First-principles data

compound  symmetry  case  functional  remark  result
SiH(CH3)3(a) → Si(CH3)3(a) + H(a) on the Cu(111) facet  -  -  RPBE//rev-vdW-DF2  not checked against measurements  reaction energy with each species adsorbed separately 0.16 eV
silicon-I  -  substitutional indium, charge 0, spin 1/2, about Cs symmetry, nucleus: Si with 3 Si at 2.33 to 2.35 Å and 1 In at 2.53 Å, 4.13 Å from the atom with the most spin, mean of 2 alike  DFT-HSE06  the cell is far too small for this state  spin density integrated over the atom's Voronoi cell 0.026 electrons; p-orbital spin population in the atom's PAW sphere 0.011 electrons; integrated d spin density inside the atomic PAW sphere 0.001 electrons
O_i in amorphous InGaZnO4 with a low mass density of 5.24 g/cm³  -  at a site where it rests at charge 0 as a peroxide ion, with O bonded to Ga at 1.91 Å, Ga at 1.95 Å, and O bonded to In at 2.17 Å  DFT-HSE06  a learned potential made the glass; not checked against measurements, and a related check on crystals missed; the RPA puts such levels lower in energy; one site in one model  Ec − ε(0/2−) 0.97 eV
an extra F atom in amorphous Ru50Ta50  -  mean over cells, no tunneling  PBEsol + harmonic transition-state theory on rescaled r2SCAN geometries and vibrations  not checked against measurements; a saddle's energy may be too low, if the glass itself settled; for H in metallic glasses such barriers are mostly above the measured ones; a learned potential made the glass; may be off by several orders of magnitude  lg(D/(m²·s⁻¹)) at 25 °C -34.8; lg(D/(m²·s⁻¹)) at 100 °C -29.1; lg(D/(m²·s⁻¹)) at 400 °C -19.1
alpha-aluminum oxide  #167  aluminum-site iridium, neutral, 1e20 defects/cm³  PBEsol (partly with r2SCAN force constants) + T-matrix and Boltzmann transport  the same calculation in r2SCAN missed its lab check  average phonon-defect relaxation rate 1/τ at 2 THz, force-constant change only 0.40 ns⁻¹; average phonon-defect relaxation rate 1/τ at 3 THz, force-constant change only 2.1 ns⁻¹; average phonon-defect relaxation rate 1/τ at 4 THz, force-constant change only 6.9 ns⁻¹; average phonon-defect relaxation rate 1/τ at 6 THz, force-constant change only 34 ns⁻¹; average phonon-defect relaxation rate 1/τ at 8 THz, force-constant change only 47 ns⁻¹; average phonon-defect relaxation rate 1/τ at 12 THz, force-constant change only 93 ns⁻¹
gaseous CH2OH  -  name: hydroxymethyl radical  B2GP-PLYP-D3(BJ)//ωB97X-D3(BJ)  not checked against measurements; the ion is at best metastable  anion vertical detachment energy 0.53 eV
gaseous Sr(allyl)2⁺  -  doublet, cation of: bis(allyl)strontium  ωB97X-D3(BJ)  -  shortest center-to-ligand Sr-C distance 2.576 Å; maximum centre-to-ligand Sr–C distance 2.993 Å; allyl-Sr-allyl angle 107 degrees
solid Ti2(C6H18N4Si)2(NMe2)4 (C6H18N4Si has SMILES CN(C)[Si]([N-2])(N(C)C)N(C)C)  -  molecular crystal, space group P-1, 1 formula unit per primitive cell  rev-vdW-DF2  this method missed its lab check on differences between like compounds; melting and decomposition are ignored; this method overstates metal-organics' vapor pressures, on average over tenfold; this functional's sublimation energies depend on the pseudopotentials  log10 VP (Pa, 25 °C) -8.3; log10 VP (Pa, 150 °C) 0.0; log10 VP (Pa, 200 °C) 2.1; log10 VP (Pa, 250 °C) 3.8; sublimation temperature at 1 Torr vapor pressure 473 K
dissociative electron capture by gaseous MoCl5(AsH3) to give MoCl4(AsH3) + Cl⁻  -  -  r2SCAN-D4//ωB97X-D3(BJ)  not checked against measurements  Eth (thermochemical, 0 K) -1.57 eV
junction of face-centered cubic rhodium (111) with RhAl(110) in the CsCl structure  -  listed from the bottom up, matched at 10:5 surface cells, strained by up to 2.4%, close-packed rows parallel  DFT-r2SCAN  this method missed its lab check; an idealized interface; it has moments that may be an artifact  work of adhesion between lower Rh and upper RhAl 3.86 J m⁻²
interstitial metal impurity, La, in hydrogenated amorphous Si with 10 at.% H  -  Fermi level at mid-gap  DD-PBE0 on r2SCAN geometries  not checked against measurements; a learned potential made the glass  energetically favored charge state 1 e
carbon  #227  iron in an interstitial position, charge +1, 1 unpaired electron, no free-carrier scattering, 1e20 defects/cm³  r2SCAN + T-matrix and Boltzmann transport  this method missed its lab check on dopants that give free carriers; leaves out scattering by the defect's spin or reorientation  lattice thermal conductivity κL at 300 K with the defect modeled as a massless force-constant perturbation 541 W m⁻¹ K⁻¹
TiN(111), with a full layer of O in the places of the next N, and H on one O in three  -  reaction O-H* + MoOF4 → O-MoF4(OH)*, 0.93 nm² cell  rev-vdW-DF2//r2SCAN+rVV10  r2SCAN+rVV10 missed its lab check on barriers  apparent activation energy relative to the separated reactants -0.93 eV
substitutional Ag on Cu sites at the (101)[010] symmetric tilt grain boundary of θ-phase CuAl2  -  one solute atom per 0.92 nm²  RPBE  not checked against measurements; a lower structure of the clean boundary exists  solute segregation energy to the energetically preferred site from a substitutional site in bulk CuAl2 (negative if bound) -0.19 eV
AlMe3 adsorbed on θ-TaN(0001), with a full layer of NH in the places of the next N  -  coverage 1.12 per nm², intact  r2SCAN+rVV10  an idealized termination  q_ads (Bader, net) 0.03 e; Φ(with adsorbate) − Φ(without adsorbate) 1.57 eV
amorphous In-Ga mixed oxide with a molar In-to-Ga ratio of 1:5  -  O atom (bonded to 1 In and 2 Ga; 3.34 Å from the defect) at an O vacancy (charge +2; the missing O was bonded to 3 Ga; nearest metals Ga at 2.1 Å, Ga at 2.6 Å, Ga at 2.7 Å, Ga at 3.1 Å and Ga at 3.4 Å)  LAK on r2SCAN geometries  such values missed their lab check; a learned potential made the glass; includes a lasting rearrangement of the glass  ¹⁷O quadrupole coupling C_Q (eQV_zz/h) 4.53 MHz
one Ir atom filling a single Al vacancy 2.5 Å beneath the Al/Sc-terminated (111) facet of Al3Sc  -  -  rev-vdW-DF2  -  vertical offset of Ir above the highest atoms of the clean substrate -2.54 Å; off-centre displacement of the iridium atom 0.08 Å; distance from the iridium atom to its nearest aluminum neighbor 2.78 Å; distance from the iridium atom to its nearest scandium neighbor 2.83 Å; Ir Bader charge -2.90 e; largest host-lattice atomic displacement u_max 0.16 Å
product complex for the gas-phase ligand-exchange reaction NbBr5 + Al(CH3)3 → Nb(CH3)Br4 + Al(CH3)2Br  -  singlet  PBE0-D3(BJ)//ωB97X-D3(BJ)  not checked against measurements  enthalpy relative to the separated reactants at 298 K -117.0 kJ mol⁻¹
amorphous HfO2 with 6.7 OH per 100 Å² of surface  -  inhibitor layer of tris(dimethylamino)(methyl)silane (bound by SiMe(NMe2)3 + H* → SiC5H15N2* + C2H7N), 1.19 nm² cell  ωB97M-V//r2SCAN+rVV10  r2SCAN+rVV10 missed its lab check on layers' densities and losses; one patch of a glass that a learned potential made; this layer may not form  ΔE_rxn per added molecule, 0 → 0.8 nm⁻² -1.42 eV; ΔE_rxn per added molecule, 0.8 → 1.7 nm⁻² -1.58 eV; ΔE_rxn per added molecule, 1.7 → 2.5 nm⁻² -0.66 eV
W on Nb's site in amorphous Ni60Nb40  -  mean over sites  PBEsol on r2SCAN geometries  not checked against measurements; a learned potential made the glass; only 2 sites gave a value; sites were chosen for an easy hop of the host's atom  solute–vacancy binding energy for an adjacent Nb vacancy (positive = attraction) -0.13 eV; Em into a neighbouring V_Nb 1.29 eV
the gas-phase reaction AlH2(N(CH3)2) → AlH2 + N(CH3)2  -  -  ωB97M-V//PBE0-D3(BJ)  not checked against measurements  enthalpy change for the reaction at 298 K 405.1 kJ mol⁻¹
single tungsten adatom on Ta(110) whose surface layer is a quarter In  -  -  transition-state theory on r2SCAN+rVV10  not checked against measurements; a lower route may have been missed; the added element's arrangement is assumed; the prefactor is assumed, and may be tenfold off  rate per path of the adatom exchange mechanism with a surface-layer atom at 25 °C 6.3e-05 s⁻¹; rate per path of the adatom exchange mechanism with a surface-layer atom at 100 °C 0.14 s⁻¹; rate per path of the adatom exchange mechanism with a surface-layer atom at 250 °C 880 s⁻¹; rate per path of the adatom exchange mechanism with a surface-layer atom at 400 °C 110000 s⁻¹
ligand-exchange pathway from CuCl + SiH2I2 to CuI + SiH2ClI in the gas phase  -  -  PBE0-D3(BJ)//ωB97X-D3(BJ)  not checked against measurements  molar reaction enthalpy ΔrH at T = 298 K -54.9 kJ mol⁻¹
rutile-type TiO2 with 2 Sc and 1 Mo substituted on the Ti sublattice per 8-formula-unit cell  -  lowest arrangement found, stress-free, space group Imm2, the ideal rutile cell's axes a ≤ b, single domain at 0 K and fixed strain  DFT-PBEsol  the same calculation in r2SCAN+rVV10 missed its lab check; the cell is polar, so this may be a frozen ferroelectric's response; undoped rutile TiO2 comes out much too soft  dielectric constant along b between fields of ±1 MV/cm 60.4; induced polarization along b at 1 MV/cm (stiffer sense) 5.23 μC/cm2; charged energy density for a b-axis field of 1 MV/cm with the dielectrically stiffer polarity 2.54 J/cm³; ΔPb from 0 to 1 MV/cm (E ∥ b, softer sense) 5.29 μC/cm2; volumetric capacitive energy density at 1 MV cm⁻¹ along b, for the field sign giving the larger induced polarization 2.58 J/cm³